Compound & Space group & System & Theory & Result \\
\hline
ordered Ga$_{0.25}$Al$_{0.75}$As & P$\bar{4}$3m & iron replacing gallium & HSE06 hybrid DFT & transition level above valence band (0/-1) 0.71 eV; transition level below conduction band (0/-1) 1.19 eV \\
zincblende zinc sulfide & F$\bar{4}$3m & sulfur monovacancy adjacent to silver replacing zinc & r2SCAN meta-GGA & transition level above valence band (+1/-1) 1.02 eV \\
delafossite CuScO2 & R-3m & interstitial H, in the growth that favours it most & r2SCAN with HSE06 band edges & formation energy with Fermi level at valence band top (charge +1) 0.44 eV; formation energy with Fermi level at valence band top (charge 0) 1.69 eV; formation energy with Fermi level at valence band top (charge -1) 3.81 eV \\
Rb2UO2Cl4·2H2O & P-1 & (010) surface, ending in Cl over H, from the bulk band edges & HSE06 hybrid DFT & electron affinity 3.84 eV \\
NH$_4$BPO$_4$F & P2$_1$3 & (110) surface, terminated by H over H, half a layer of N$_2$O$_2$, 3 H and NH$_2$BPO$_2$F & r2SCAN meta-GGA & calculated gap at face 5.55 eV \\
Sc2TeSe2 & Immm & (010) surface, ending in Sc2TeSe2 over Sc2TeSe2, from the bulk band edges & r2SCAN+rVV10 & ionization potential 5.38 eV \\
ordered Hf$_{0.5}$Zr$_{0.5}$Se$_3$ & Pm & - & HSE06 hybrid DFT & calculated layer band gap 1.25 eV \\
ZnInGaO$_4$ (indium gallium zinc oxide) & Cmcm & fluorine replacing oxygen, at (0, 0.24, 0.51), Wyckoff 8f, defect E$_{form}$ minimized over allowed chemical potentials & r2SCAN with HSE06 band edges & formation energy with Fermi level at valence band top (charge +1) -2.24 eV; formation energy with Fermi level at valence band top (charge 0) 0.48 eV \\